Computed values

SiBiI (P3m1)
functional: DFT (r2SCAN)
DOS within ~0.2 eV of E_F: 0.522 states/eV per atom
⟨v_F⟩: 5.536 10⁵ m/s

cementite (iron carbide) (Pnma)
functional: DFT (PBEsol)
DOS within ~0.4 eV of E_F: 0.981 states/eV per atom
spin polarization near E_F: -3.63 %
largest atomic spin magnetic moment: 1.828 Bohr magnetons

TiAl (titanium aluminide) (P-6m2)
functional: DFT (LDA)
net spin moment: 0.00 μB per atom

NaCsGe₂Br₆ (Pm)
functional: DFT (LDA)
m_e*: 0.56 mₑ

LuHf (P-6m2), keeping the HfZr lattice
functional: DFT (LDA)
DOS within ~0.2 eV of E_F: 1.263 states/eV per atom
⟨v_F⟩: 2.801 10⁵ m/s

CuAuCs₂O₂ (C2/m)
functional: DFT (PBEsol)
theoretical density: 5.638 g/cm3
average nearest-neighbor distance ⟨d_NN⟩: 2.240 angstrom
lattice constant a: 10.62 angstrom
lattice parameter b: 5.825 angstrom
c-axis lattice parameter: 5.328 angstrom
lattice angle β of the conventional cell: 93.31 degrees

IrCoTa (Imma)
functional: AM05
remark: doubtful: it includes the strain energy of another functional's geometry
formation enthalpy: -0.33 eV atom⁻¹

LaCeSb₂Te₂ (P4mm)
functional: DFT (PBEsol)
largest atomic spin magnetic moment: 0.583 Bohr magnetons